Calculated properties

| Crystal | Case | Method | Valence band maximum below the vacuum level [eV] |
|---|---|---|---|
| CuPt-ordered In2PAs(11-20) slab | 8.5 Å thin film | PBE+D3(BJ) | 5.00 |